- NiSnO3 (R3c), Cu substituting for Ni, 1 in 8: DFT (r2SCAN) net μ_spin per cell 1 μ_B, largest on-site spin moment 1.624 μ_B
- Fe2CuAl3 (P4/mmm): DFT (PBEsol) (remark: without LO-TO splitting) highest Γ-point phonon frequency 380 cm^-1